Computed values

With HSE12, we obtain for ordered PbSe0.5Te0.5 (space group R-3m) (remark: doubtful: it includes the strain energy of another functional's geometry) a ΔE relative to the P4/mmm configuration of -26.30 meV atom⁻¹.
With MACE-MPA-0 (machine-learned potential), we obtain for NbCo3Ge2 (space group P63/mmc) a Voigt–Reuss–Hill shear modulus of 80.83 GPa, an E_Hill of 215.6 GPa, an elastic stiffness c11 of 353.6 GPa, an elastic stiffness c12 of 180.6 GPa, an elastic stiffness c13 of 146.2 GPa and an elastic stiffness c33 of 302.6 GPa.
Calculations on ordered Hg0.75Zn0.25S0.5Se0.5 (space group P3m1) with r2SCAN yield a volume of 26.1 A^3/atom.
Calculations on La2FeIr4Sn3 (space group P-4m2) with HSE06 yield a computed bandgap energy of 0.00 eV.
With PBEsol, we obtain for ordered KTa0.5Nb0.5O3 (space group P4/mmm) (remark: without LO-TO splitting) a highest-frequency Γ mode without LO–TO splitting of 819 1/cm.
Calculations on HfPd4Al3 (space group R-3m) (-3% biaxial strain in the (0001) plane) with r2SCAN yield a volume of 15.1 A^3/atom.
With MACE-MPA-0 (machine-learned potential), we obtain for Sc9Al3N2 (space group P-3m1) a volume of 18.8 A^3/atom.
Calculations on Y2MnS4 (space group Fd-3m) (+1% uniaxial strain along [001]) with rSCAN yield a conduction-band effective mass of 0.29 m_0.
Calculations on Pb3Mg3SSe5 (space group P3m1) (+3% shear strain between [0001] and [1-100]) with vdW-DF2 yield an elastic strain energy of 1.934 meV atom⁻¹ and a τ of 0.741 GPa.
Calculations on LiTePSe (space group R3m) with SCAN+rVV10 yield a formation energy per atom of -0.25 eV per atom.
With r2SCAN, we obtain for Ti5Nb (space group Amm2) a formation energy per atom of 0.06 eV per atom.
Calculations on Sr3In2O6 (space group I4/mmm) with MACE-MPA-0 (machine-learned potential) yield a volume of 16.4 A^3/atom.